Computed values

With r2SCAN+rVV10 with HSE06 band edges, we obtain for a substitutional Ta impurity at the Mo site in MoO$_3$-II (remark: further charges may be stable) a 0–0 transition energy for electron capture starting from charge state 0 of 1.87 eV, a Franck–Condon relaxation energy on electron trapping by the 0 charge state of 1.04 eV, an average vibrational quantum for electron capture by a centre of charge 0 of 68 meV, a Huang–Rhys factor S (lower bound, electron capture, q = 0) of 15.3, a classical ΔE$_b$ for nonradiative electron capture at charge 0 of 0.16 eV and a peak emission energy E$_{em}$ for electron capture at charge 0 (if radiative) of 0.83 eV.
Calculations on a triclinic C$_{14}$H$_{30}$CoN$_2$O$_{16}$(100) slab (P$\bar{1}$, No. 2) (terminated by O over O and CH$_4$O) with r2SCAN+U+rVV10 yield a shift of the outer O atoms toward the vacuum, relative to the slab midplane of -0.19 Å.
With r2SCAN+rVV10 with HSE06 band edges, we obtain for antisite Al on the Y sublattice in triclinic Ba$_2$YAlSe$_5$ (P$\bar{1}$, No. 2) a (0/1+) CTL above the VBM of 0.31 eV and a (0/1+) CTL below the CBM of 2.22 eV.
With r²SCAN, we obtain for a tetragonal HfZrAu$_4$(100) slab (P4/mmm, No. 123) (terminated by HfAu$_2$ over ZrAu$_2$) an electron work function of 4.24 eV.